- Li2UO4 in Cmmm: revPBE0 (remark: doubtful: it relaxed to a cell whose proportions differ from the given one's by over 8%) Debye characteristic temperature from elastic data 282.6 K
- Hf6SnBi2 in P-62m, P-62m order with 42% unlike pairs: HSE06 (remark: doubtful: it includes the strain energy of another functional's geometry) relative energy vs. the P-62m ordering with 50% heteroatomic pairs 33.91 meV/atom
- TaNbSi3C5 in P3m1: PBEsol+SOC average DOS within approximately ±0.2 eV of the Fermi level 0.340 states/eV per atom
- IrLi₂AgH₆ in P-3m1: HSEsol calculated minimum direct band gap 3.677 eV
- InAu₄ in Imma, keeping the Pt₄In lattice: HSE06 (remark: doubtful) average DOS within approximately ±0.2 eV of the Fermi level 0.260 states/eV per atom
- RbMgInTe2 in Cmme: MS2 (remark: doubtful: it includes the strain energy of another functional's geometry) formation energy -0.63 eV/atom
- Si3C4 in C2/m, +3% shear strain between [100] and [010]: GFN1-xTB (tight binding) calculated band gap 1.26 eV
- MgCo4In3 in P4/mmm: r²SCAN average DOS within approximately ±0.2 eV of the Fermi level 0.398 states/eV per atom
- Gd₃S₂F₄ in I4/mmm, under uniaxial strain of -3% in the [001] direction: HSE06 average DOS within approximately ±0.2 eV of the Fermi level 0.182 states/eV per atom, spin polarization near EF 58.59 %, maximum spin magnetic moment on a single atom 7.024 Bohr magnetons, strain-induced change in total energy 5.664 meV/atom, longitudinal stress in uniaxial tension (+) or compression (−) -3.726 GPa
- CrRbSe₂ in R-3m, keeping the CsCrSe₂ lattice: r²SCAN maximum spin magnetic moment on a single atom 2.995 Bohr magnetons
- C₂H₅N₁₁O₂ in P-1, external pressure of 1.5 GPa: LDA calculated band gap 1.78 eV
- ordered MgS₀.₂₅Se₀.₇₅ in Amm2: mTASK harmonic average of the effective mass of holes over crystal directions 0.761 m0